Simulation summary

Gd-doped, O-deficient tetragonal HfO2 (P42/nmc) with Gd on 6.25% of cation sites and compensating vacancies on 1.56% of O sites, clamped to the polar phase's (001) plane at +2% biaxial strain, in its own lowest orientation, one quasi-random Hf30Gd2O63 cell by r2SCAN meta-GGA (remark: the same calculation in r2SCAN+rVV10 missed its lab check; the tetragonal cell is distorted, and is tetragonal only on average) → energy relative to the polar Pca21 film 6.2 meV per formula unit
amorphous ternary oxide containing gallium and zinc in a mole ratio of 1 to 2, O atom (bonded to 1 Ga and 2 Zn; 3.46 Å from the defect) at an O vacancy holding one H (charge +1; as H on metal; the missing O was bonded to 4 Zn; nearest metals Zn at 1.7 Å, Zn at 2.0 Å, Zn at 2.2 Å, Zn at 2.7 Å and Zn at 3.2 Å) by r2SCAN meta-GGA (remark: not checked against measurements; a learned potential made the glass; without the cell's charged background, about 0.2 eV higher per unit of positive charge; with the core hole its sign may differ) → initial-state O 1s binding-energy shift (relative to its element's mean in the defect-free film) 0.23 eV, initial-state O 1s binding-energy shift (relative to the same atom without the defect) 0.02 eV
Si28B24N54C8H10 model of amorphous SiBCN with 8 at.% hydrogen, reaction Si-C + CH3OH → Si-OCH3 + H-C of one molecule with one Si-C bond, at one 1.9 Å bond picked as typical, with the attacked Si bonded to 2 N and 2 C, and the leaving C to 2 B and 2 Si at angles of 95°, 115° and 130° to the bond by r2SCAN on r2SCAN+rVV10 geometries (remark: the same calculation in r2SCAN+rVV10 missed its lab check on reaction energies; the glass is a bond-switching model; other bonds change too; this glass's gap and easiest reactions may be those of defects; the attacked bond doesn't fully break) → reaction energy (from the free gas and the empty glass, negative if favourable) 2.92 eV
hydroxylated (111) surface of bixbyite-type In2O3, bearing 3.4 bridging OH groups per square nanometre, reaction O-InMe2* + O3 → O-InMe(CH2-OOOH)* (oxidant's insertion; following O-H* + InMe3 → O-InMe2* + CH4; the grafted In is bonded to one O and one OH of the surface), 1.78 nm² cell by r2SCAN+rVV10 → Bader charge of the reacting C atom at the transition state -0.49 e, Bader charge of the reacting H atom at the transition state 0.40 e
rutile GeO2 (P42/mnm), N atom occupying an O lattice site neighboring a Si atom occupying a Ge lattice site, charge 0, spin 1/2, about C2v symmetry, nucleus: Ge with 5 O at 1.88 to 1.92 Å and 1 N at 1.93 Å, 1.93 Å from the atom with the most spin, mean of 2 alike by HSE06 hybrid DFT (remark: the isotropic part lacks core polarization) → principal ⁷³Ge hyperfine value (smallest in size) 19.8 MHz, principal ⁷³Ge hyperfine value (middle in size) 19.9 MHz, principal ⁷³Ge hyperfine value (largest in size) 21.4 MHz
oxygen vacancy near the a-HfO2/a-Al2O3 interface, 1.9 Å into the amorphous Al2O3 from interface 1 by HISS (remark: one site in one model; a lower structure may be missing; the same calculation in HSE06 missed its lab check) → transition level above valence band of amorphous HfO2 (+2/0) 4.54 eV
chlorinated α-Al2O3(0001), 5.1 Cl (terminal) and 5.1 OH (bridging) per square nanometre, reaction O-H* + TiCl4 → O-TiCl3* + HCl (first ligand exchange), 1.37 nm² cell by transition-state theory on r2SCAN+rVV10 (remark: this method missed its lab check on barriers) → log10 of the rate of crossing the barrier in s⁻¹ (from the gas at 1 Torr, per free site, 100 °C) -21.2, log10 of the rate of crossing the barrier in s⁻¹ (from the gas at 1 Torr, per free site, 200 °C) -16.2, log10 of the rate of crossing the barrier in s⁻¹ (from the gas at 1 Torr, per free site, 300 °C) -12.9, log10 of the rate of crossing the barrier in s⁻¹ (from the gas at 1 Torr, per free site, 400 °C) -10.5, log10 of the rate constant of crossing the barrier in s⁻¹ (from the adsorbed state, 100 °C) -13.0, log10 of the rate constant of crossing the barrier in s⁻¹ (from the adsorbed state, 200 °C) -7.4
the gas-phase silylation GeH4 + Si2Cl6 → GeH3SiCl3 + SiHCl3 by PBE0-D3(BJ)//ωB97X-D3(BJ) (remark: not checked against measurements) → activation enthalpy at 298 K (from separated reactants, singlet path) 251.8 kJ/mol
gas-phase dissociative ionization e⁻ + ScCl2(NEt2) → ScCl2 + NEt2⁺ (rearranged) + 2 e⁻ by CCSD(T)//ωB97X-D3(BJ) (remark: not checked against measurements) → thermochemical threshold energy at 0 K 9.51 eV
glassy InGaZnO4, reaction In-O + NH3 → In-NH2 + H-O of one molecule with one In-O bond, at one 2.14 Å bond picked as typical, with the attacked In bonded to 6 O, and the leaving O to 1 Ga and 2 In at angles of 120° and 131° to the bond by transition-state theory on r2SCAN+rVV10 (remark: not checked against measurements; a learned potential made the glass; other bonds change too; may be several orders of magnitude too high; the search is unsure in glasses with a metal; rough, as the saddle's unstable mode wasn't resolved; no tunnelling or back reaction) → log10 of the rate constant in s⁻¹ (once the molecule is beside the bond, 25 °C) 7.4, log10 of the rate per bond in s⁻¹ (in equilibrium with the gas at 1 bar, 25 °C) -31.0
HfO2(-111) (monoclinic, hydroxylated, terminal OH 2.3/nm², bridging OH 2.3/nm²), band of the torsion of OH bonded to Hf (mixed with the motion of the slab's own bonds; one mode per cell) at the reacting site before the step O-H* + TiCl4 → O-TiCl3* + HCl, 1.3 nm² cell by r2SCAN+rVV10 (remark: such values missed their lab check in r2SCAN+rVV10; less sure, as it couples to atoms that were held) → harmonic wavenumber 552 cm-1
uncoated TiN(100) substrate, ordered monolayer of the sulfonic acid C6H6O3S (R-SO3H → RSO3* + ½ H2, R = phenyl) by optB88-vdW on rev-vdW-DF2 geometries (remark: this kind of calculation missed its lab check) → packing density with the lowest energy per molecule (out of 3.2, 3.74 and 4.48) 3.20 molecules/nm²
cubic MgO (Fm-3m), Rh atom occupying a Mg lattice site, in its lowest form at each charge by HSE06 hybrid DFT (remark: the supercell may bias an open shell's anisotropy; not checked against measurements) → slope of the formation energy with tensile biaxial strain in the (001) plane (charge 0, minimum over orientations) -93 meV/%, slope of the formation energy with tensile biaxial strain in the (001) plane (charge 0, maximum over orientations) 31 meV/%, slope of the formation energy with tensile strain under uniaxial stress along [110] (charge 0, minimum over orientations) -45 meV/%, slope of the formation energy with tensile strain under uniaxial stress along [110] (charge 0, maximum over orientations) 15 meV/%
beta-Si3N4 (P63/m), C on Si's site next to Ge on Si's site, charge -1, spin 1/2, about C1 symmetry, nucleus: Si with 4 N at 1.72 to 1.74 Å, 2.49 Å from the atom with the most spin by HSE06 hybrid DFT (remark: the isotropic part lacks core polarization) → principal ²⁹Si hyperfine value (smallest in size) -56.6 MHz, principal ²⁹Si hyperfine value (middle in size) -57.0 MHz, principal ²⁹Si hyperfine value (largest in size) -67.0 MHz
CoSi2 (Fm-3m), fluorite-type structure, under a constant hydrostatic tension of 2 GPa, in shear on (001) along [110], other stresses relaxed, stress and strain counted from the hydrostatic state by r2SCAN meta-GGA (remark: the structure may change to another form before the highest stress; past the first instability in r2SCAN) → strain enthalpy (at 31.5% shear strain) 314.6 meV/atom, strain enthalpy (at 35% shear strain) 388.2 meV/atom, strain enthalpy (at 38.5% shear strain) 466.9 meV/atom, strain enthalpy (at 40.2% shear strain) 507.9 meV/atom, strain enthalpy (at 42% shear strain) 584.2 meV/atom
a regular Ga-O bond near the interface of SiO2 on the polar faces of GaN, 0.0 Å into the GaN from interface 1, the Ga face, (0001), of GaN against SiO2, total charge 0, reaction: Ga-O + H2 → Ga-H + H-O by HISS (remark: one path at one site in one model; an end point may not be fully relaxed; not checked against measurements) → forward barrier 0.07 eV, reverse barrier 1.07 eV, reaction energy (final less initial state) -1.00 eV